First-principles data

According to r²SCAN, Ta on the Ge site (site 2 of 3) in trigonal IrGe4 (iridium germanide) (P3121) (1-in-24 replacement) has a substitution energy of 0.71 eV.